Calculated properties

CsAuMgTe2 (Cmme), +1.5% biaxial strain in the (010) plane
functional: HSE06 hybrid DFT
longest distance from Te to its first shell of neighbours: 2.836 Å
strain normal to the (010) plane: -1.152 %

ordered BaSe0.25Te0.75 (Cmmm), under biaxial strain of -1.6% in the (001) plane
functional: r2SCAN meta-GGA
longest distance from Te to its first shell of neighbours: 3.538 Å
strain normal to the (001) plane: 1.199 %

monoclinic GaTe, uniaxial [010] strain of +4.5%
functional: r²SCAN+D3(BJ)
longest distance from Te to its first shell of neighbours: 2.713 Å
mean transverse strain: -1.409 %

Cd3Zn2Se2Te3 (Imm2), under biaxial strain of +1% in the (010) plane
functional: HSE06 hybrid DFT
longest distance from Te to its first shell of neighbours: 2.824 Å
strain normal to the (010) plane: -0.816 %

NaYSeTe (I212121)
functional: r2SCAN meta-GGA
longest distance from Te to its first shell of neighbours: 3.140 Å